First-principles data

r2SCAN run on interstitial H in amorphous In-Al-Zn oxide (In:Al:Zn = 3:1:2), charge 0, with H bonded to Zn at 1.75 Å, and 2.51 Å from the nearest O (remark: a learned potential made the glass) finished: q_Bader(H) = -0.16 e
r2SCAN run on added hydrogen atom in amorphous Ru₇₂B₂₈, single model, ground-state site, Ru neighbours (1.88, 1.91, 1.91, 1.97, 2.29 Å) (remark: a learned potential made the glass) finished: Bader effective charge of H = -0.19 e, approximate partial atomic volume of hydrogen = 2.0 Å3, largest shift in a host atom's position (one ruthenium atom) = 0.18 Å